Simulation summary

When orthorhombic TiNiB3 (No. 63) is calculated with r2SCAN, the bulk modulus B is 260 GPa.

We ran r2SCAN on trigonal Ni3IrPt2 (No. 156) and found that its bulk modulus B is 239 GPa.

When rhombohedral Ta16CuGe4C8Se8 (No. 160) is calculated with r2SCAN, the bulk modulus B is 104 GPa.

We ran r2SCAN on tetragonal HfZrSi (No. 127) and found that its bulk modulus B is 139 GPa.

We ran r2SCAN+U on trigonal Li2Ni7O8 (No. 164) and found that its bulk modulus B is 181 GPa.

We ran r2SCAN on orthorhombic NiHg3 (No. 67) and found that its bulk modulus B is 74 GPa.

We ran r2SCAN on orthorhombic FeNiSi (No. 62) and found that its bulk modulus B is 183 GPa.

We ran r2SCAN+U on tetragonal NiGa2O4 (No. 91) and found that its bulk modulus B is 213 GPa.

We ran r2SCAN on tetragonal LaSc3Ge2 (No. 129) and found that its bulk modulus B is 69 GPa.

We ran r2SCAN on monoclinic Li2Sc3Zr5N9 (No. 10) and found that its bulk modulus B is 207 GPa.

We ran PBEsol on tetragonal BaCuGeN (No. 129) and found that its bulk modulus B is 80 GPa.

We ran r2SCAN on hexagonal FeV2N3 (No. 187) and found that its bulk modulus B is 270 GPa.